DFT results

Formula	Symmetry	Method	Heat of formation [eV per atom]
ZrI₂Cl	Cmcm, No. 63	r²SCAN+rVV10	-1.44